Ta (110) [Im-3m] on Sm2O2Se (01-11) [P-3m1] by r²SCAN+rVV10 -> smallest cross-interface atomic separation 2.07 Å, interface dipole potential step ΔV 2.31 eV
Cu2SnTe3 (010) [Imm2] on AlAs (100) [F-43m] by r²SCAN+rVV10 -> smallest cross-interface atomic separation 2.36 Å, interface dipole potential step ΔV -1.33 eV
P63/mmc NbSe2(0001) on Pnnm RuSb2(010), fit 3 by r²SCAN+rVV10 -> smallest cross-interface atomic separation 2.71 Å, interface dipole potential step ΔV 1.14 eV
P6/mmm FeSn(0001) on F-43m AlSb(111)B by r²SCAN+rVV10 -> smallest cross-interface atomic separation 2.45 Å, interface dipole potential step ΔV -0.443 eV
Im-3m Mo(100) on P42/mnm TiO2(100) by r²SCAN+rVV10 -> smallest cross-interface atomic separation 1.98 Å, interface dipole potential step ΔV -1.60 eV
P6/mmm TaB2(10-12) on Pmn21 Cu2ZnSiS4(110) by r²SCAN+rVV10 -> smallest cross-interface atomic separation 2.03 Å, interface dipole potential step ΔV -0.912 eV
MoB (001) [I4_1/amd] on AlGaN2 (010) [Pmc2_1] [wurtzite (10-10)] by r²SCAN+rVV10 -> smallest cross-interface atomic separation 1.51 Å, interface dipole potential step ΔV 0.151 eV
Fm-3m NbC(100) on Pmn21 Cu2ZnSiS4(110) by r²SCAN+rVV10 -> smallest cross-interface atomic separation 1.94 Å, interface dipole potential step ΔV -0.930 eV
Bi3Se4 (0001) [R-3m] on BaHBr (001) [P4/nmm] by r²SCAN+rVV10 -> smallest cross-interface atomic separation 3.44 Å, interface dipole potential step ΔV -0.278 eV
Nb3Pt (100) [Pm-3n] on TeO2 (100) [P4_12_12] by r²SCAN+rVV10 -> smallest cross-interface atomic separation 1.85 Å, interface dipole potential step ΔV 0.279 eV
Pm-3m LaZn(110) on P213 RuSi(110) by r²SCAN+rVV10 -> smallest cross-interface atomic separation 2.46 Å, interface dipole potential step ΔV -2.09 eV
PrHg (100) [Pm-3m] on Sr2Nb2O7 (010) [Cmc2_1] by r²SCAN+rVV10 -> smallest cross-interface atomic separation 2.26 Å, interface dipole potential step ΔV -0.441 eV
Ca (100) [Fm-3m] on Ca2Sn (001) [Pnma] by r²SCAN+rVV10 -> smallest cross-interface atomic separation 3.16 Å, interface dipole potential step ΔV 0.0757 eV
MgPd (110) [Pm-3m] on GeO2 (110) [P4_2/mnm] by r²SCAN+rVV10 -> smallest cross-interface atomic separation 2.18 Å, interface dipole potential step ΔV -1.45 eV
NbIr (100) [P4/mmm] on La2O3 (01-11) [P-3m1] by r²SCAN+rVV10 -> smallest cross-interface atomic separation 1.99 Å, interface dipole potential step ΔV 1.91 eV
LuS (100) [Fm-3m] on AgCu2PS4 (010) [Pmn2_1] by r²SCAN+rVV10 -> smallest cross-interface atomic separation 2.48 Å, interface dipole potential step ΔV -2.63 eV
I4/mmm TiAl3(101) on P42/mnm MgSb2O6(100) by r²SCAN+rVV10 -> smallest cross-interface atomic separation 1.77 Å, interface dipole potential step ΔV -1.46 eV
R-3m RbLaS2(10-14) on Cm B4C(010) by r²SCAN+rVV10 -> smallest cross-interface atomic separation 1.88 Å, interface dipole potential step ΔV -1.48 eV
NiSi2 (111) [Fm-3m] on NbAs2 (001) [C2/m], fit 3 by r²SCAN+rVV10 -> smallest cross-interface atomic separation 2.44 Å, contact potential 0.715 eV
HoMg (110) [Pm-3m] on BP (110) [F-43m] by r²SCAN+rVV10 -> smallest cross-interface atomic separation 2.35 Å, interface dipole potential step ΔV -1.65 eV
P63/mmc PtSb(10-11) on Pmn21 Ag3AsS4(110) by r²SCAN+rVV10 -> smallest cross-interface atomic separation 2.30 Å, interface dipole potential step ΔV -0.0830 eV
RuAl (110) [Pm-3m] on Zr3GeO8 (001) [I-42m] by r²SCAN+rVV10 -> smallest cross-interface atomic separation 1.78 Å, interface dipole potential step ΔV 0.00616 eV
Al (111) [Fm-3m] on MgMoN2 (0001) [P6_3/mmc] by r²SCAN+rVV10 -> smallest cross-interface atomic separation 2.96 Å, interface dipole potential step ΔV 0.804 eV
Ta2AlC (0001) [P6_3/mmc] on ZrOS (110) [P2_13] by r²SCAN+rVV10 -> smallest cross-interface atomic separation 2.29 Å, interface dipole potential step ΔV 0.726 eV